ilmenite-type ZnTiO3 (R-3): calculated and measured properties

Formation energy
- measured: -309.1 kcal/mol, or -2.681 eV/atom (formation enthalpy, 298 K)
- calculated, WC: -2.588 eV/atom
- calculated, SevenNet-0 (machine-learned potential): -2.421 eV/atom
- calculated, PBE0: -2.547 eV/atom
- calculated, GAM: -2.061 eV/atom
- calculated, HSE06 hybrid DFT: -2.53 eV/atom
- calculated, r2SCAN meta-GGA: -2.655 eV/atom
- calculated, vdW-DF3-opt2: -2.588 eV/atom
- calculated, r2SCAN+D3(BJ)-ATM: -2.678 eV/atom
- calculated, SOGGA: -2.432 eV/atom
- calculated, LAK: -2.758 eV/atom
- calculated, optB88-vdW: -2.771 eV/atom
- calculated, GGA-PBE: -2.394 eV/atom
- calculated, DFT-LDA: -2.74 eV/atom
- calculated, GGA-PBEsol: -2.477 eV/atom